First-principles data

Compound; System; Theory; Result
C15 Fe2Sc; (110) face, a half-occupied layer of Fe termination above ScFe; r2SCAN meta-GGA; "moment within spheres of topmost atoms (Fe) 2.88 μB; moment within spheres of topmost atoms (Sc) 0.61 μB"
α-BW; (103) face, W termination above W and B; r2SCAN meta-GGA; work function 4.7 eV